NbOF3 (Immm) by HSE → calculated band gap 3.83 eV
orthorhombic Ba5Ga2Se8 (Cmce) by HSE → calculated band gap 2.86 eV